formula; space group; case; functional; remark; result
Ti3Hf3Si4; Amm2, #38; -; r2SCAN; -; "ρ_calc 7.954 g/cm^3; average nearest-neighbor distance ⟨d_NN⟩ 2.563 angstrom; cell parameter a 3.458 angstrom; b-axis lattice constant 9.750 angstrom; lattice parameter c 9.802 angstrom; mean separation ⟨d⟩ between hafnium and its 4 closest neighbors 2.729 angstrom"
BiPd4As3; Imm2, #44; (010) face, 6.0 Å slab; r2SCAN+SOC; -; E_vac − E_F 5.07 eV
AlPtNi; Pnma, #62; -; PET-OMat-S (machine-learned potential); -; V/N 13.3 Å^3/atom
In2MgP2; P63/mmc, #194; (10-10) face, 13.6 Å slab; HSE06; -; E_vac − E_F 5.12 eV
ScHf4In5; P4/mmm; neutral Sc vacancy, 40-atom cell; PBEsol; -; DOS within ~0.4 eV of E_F 0.654 states/eV per atom
Sc6As2S; C2/m, #12; (110) face, 10.6 Å slab; r2SCAN; -; DOS within ~0.2 eV of E_F 1.178 states/eV per atom
In2TlRbI2Cl2; P2/m, #10; -; PBEsol; -; "ρ_calc 4.584 g/cm^3; average nearest-neighbor distance ⟨d_NN⟩ 3.325 angstrom; cell parameter a 8.209 angstrom; b-axis lattice constant 4.776 angstrom; lattice parameter c 8.224 angstrom; lattice angle β of the conventional cell 108.5 deg"
InPt2S3; P-3m1, #164; -; r2SCAN; doubtful: two programs disagree under PBEsol; lattice parameter c 5.195 angstrom